Crystal, Space group, Theory, Result
Bi3In4S10, "P-1, triclinic", r²SCAN, average Bi Bader charge 1.25 e; average In Bader charge 1.44 e; average S Bader charge -0.95 e
MgCu2Si2, "I4/mmm, tetragonal", r²SCAN, average Mg Bader charge 1.66 e; average Cu Bader charge -0.28 e; average Si Bader charge -0.55 e
BaAgScSe2S, Cmcm, r²SCAN, average Ag Bader charge 0.21 e; average Ba Bader charge 1.47 e; average Sc Bader charge 1.84 e; average Se Bader charge -1.17 e; average S Bader charge -1.18 e
EuMg2H6, "P4/mmm, tetragonal", r²SCAN, average Eu Bader charge 1.43 e; average Mg Bader charge 1.67 e; average H Bader charge -0.79 e
YRhSb2, "P4/nmm, tetragonal", r²SCAN, average Y Bader charge 1.70 e; average Rh Bader charge -0.75 e; average Sb Bader charge -0.47 e
Ba2Zr6BBr17, I4/m, r2SCAN+rVV10, average Ba Bader charge 1.61 e; average Zr Bader charge 1.79 e; average B Bader charge -2.37 e; average Br Bader charge -0.68 e
HfZrBiSb, "P-3m1, trigonal", r2SCAN+rVV10, average Hf Bader charge 1.45 e; average Zr Bader charge 1.42 e; average Bi Bader charge -1.25 e; average Sb Bader charge -1.62 e
Li6OCl4, "R-3c, rhombohedral", r²SCAN, average Li Bader charge 0.90 e; average O Bader charge -1.73 e; average Cl Bader charge -0.92 e
C12H13BN8, "P2_1, monoclinic", r2SCAN+rVV10, average C Bader charge 0.60 e; average H Bader charge 0.15 e; average B Bader charge 2.32 e; average N Bader charge -1.44 e
La2Au4Zn3Al, "P-4m2, tetragonal", r²SCAN, average La Bader charge 1.65 e; average Au Bader charge -1.39 e; average Zn Bader charge 0.25 e; average Al Bader charge 1.51 e
Cu3TaTeSe2S, "Cm, monoclinic", r²SCAN, average Cu Bader charge 0.34 e; average Ta Bader charge 1.65 e; average Te Bader charge -0.41 e; average Se Bader charge -0.70 e; average S Bader charge -0.85 e
RhIr2, P-3m1, r²SCAN, average Rh Bader charge 0.08 e; average Ir Bader charge -0.04 e